DFT results

reaction Rh(acac)(CO)2* + O* → Rh(CO)2* + CH3C(O)2CHC(CH3)O* on Rh(211) precovered with 7.9 O per nm², 1.78 nm² cell, acac: acetylacetonate by rev-vdW-DF2 (remark: the layer rearranges into a higher form than its reference, and a lower one may exist; the barrier may be too low, as DFT didn't follow the whole path; DFT didn't follow the whole path) -> Rh-O bond length in the transition state (breaking bond) 2.59 Å, C-O bond length in the transition state (forming bond) 1.54 Å, rigid-slab imaginary frequency at the first-order saddle point, given as a positive number 58 cm-1, q_Bader(ads) at the TS -1.00 e, ZPE(TS) − ZPE(reactant state) -0.08 eV